{"compound": "pristine RuAl (110) facet", "system": "surface Ru atom (bonded to 6 Al and 4 Ru, and to 3 C of the adsorbate; 0.4 Å above the adsorbate-free surface's top heavy atom) beside intact adsorbed (2,4-dimethylpentadienyl)(ethylcyclopentadienyl)ruthenium, at a coverage of 1.00/nm²", "method": "PBEsol ΔSCF on r2SCAN+rVV10 geometries", "remark": "its lab check passed, but had no case like this; partly dissociated, with a bond stretched by over 18%", "Ru 3d5/2 core-level shift with respect to the substrate line [eV]": 0.71}
{"compound": "GaAlSb2", "space_group": "P-4m2", "system": "Nb on Ga's site, an ordered alloy", "method": "r2SCAN+rVV10", "remark": "the spin is unsure", "number of unpaired electrons in the +1 charge state": 1, "number of unpaired electrons in the 0 charge state": 2, "μ_Nb in the PAW sphere at defect charge state q = +1 [Bohr magnetons]": 0.81, "μ_Nb in the PAW sphere at defect charge state q = 0 [Bohr magnetons]": 1.40}
{"compound": "zinc-blende GaAs", "space_group": "F-43m", "system": "Mg on Ga's site next to a vacancy of As, charge +2, atom: Mg with 3 As at 2.49 Å, part of the defect", "method": "HSE06 ΔSCF on r2SCAN geometries", "remark": "such values missed their lab check, which had only other elements; one k-point can split like atoms by about 0.3 eV; the frozen core may make Mg's shifts 10 to 20% too large", "Mg 2p core-level binding energy shift relative to substitutional Mg on the Ga site in charge state -1 [eV]": 1.49}
{"compound": "amorphous ternary oxide containing gallium and zinc in a mole ratio of 1 to 1", "system": "Ga atom (bonded to 4 O; 3.53 Å from the defect) at an O vacancy holding one H (charge +1; as H on metal; the missing O was bonded to 2 Ga and 1 Zn; nearest metals Ga at 1.8 Å, Zn at 2.0 Å, Ga at 2.8 Å, Ga at 3.5 Å and Ga at 3.6 Å)", "method": "r2SCAN", "remark": "not checked against measurements; a learned potential made the glass; without the cell's charged background, about 0.2 eV higher per unit of positive charge; with the core hole its sign may differ", "Ga 1s BE shift (initial state only) vs. mean Ga BE of the defect-free film [eV]": 0.36, "initial-state Ga 1s core-level binding energy shift relative to the same atom in the defect-free structure [eV]": 0.24}
{"compound": "an extra Zn atom in amorphous Ga2O3", "system": "charge +2, mean over cells", "method": "r2SCAN+rVV10 on r2SCAN geometries", "remark": "not checked against measurements; a learned potential made the glass", "diffusion barrier for 10 Å of travel starting at the global-minimum site [eV]": 2.67}
{"compound": "a-SnO2", "system": "reaction Sn-O + CH3OH → Sn-OCH3 + H-O of one molecule with one Sn-O bond, one site chosen for a low-lying TS, d(Sn–O) = 1.93 Å, ∠Sn–O–Sn = 141°, 5 O on the attacked Sn, 2 Sn on the leaving O", "method": "transition-state theory on r2SCAN+rVV10", "remark": "not checked against measurements; a learned potential made the glass; other bonds change too; the search is unsure in glasses with a metal; the attacked bond doesn't fully break; no tunnelling or back reaction", "log₁₀ k (k in s⁻¹, from the reactant complex, 400 °C)": 9.5, "log10 per-bond rate (s⁻¹, equilibrated with 1 bar of gas, 400 °C)": -8.0, "log₁₀ k (k in s⁻¹, from the reactant complex, 900 °C)": 11.1, "log10 per-bond rate (s⁻¹, equilibrated with 1 bar of gas, 900 °C)": -3.5}
{"compound": "HfZrO4", "space_group": "Pc, no. 7", "system": "silver on the hafnium site (Ag_Hf), N↑ − N↓ equivalent to 2 μB at q = +1 and 1 μB at q = 0, higher-lying local minimum at q = 0", "method": "HISS", "remark": "the same atoms are lower as another defect", "mass-weighted structural difference ΔQ = (Σ m_i ΔR_i²)^½ between charge states +1 and 0 [amu^½ Å]": 3.02, "maximum displacement of any atom between the q = +1 and q = 0 geometries [Å]": 0.15}
{"compound": "CH3CH(CH3)OH* → CH3CH(CH2)OH* + H* on Ru(0001) with 2.9 trimethylenemethane units per nm² preadsorbed", "system": "1.02 nm² cell, tmm: trimethylenemethane", "method": "RPBE//rev-vdW-DF2", "E_a,app (from the gas-phase reactant) [eV]": 2.86}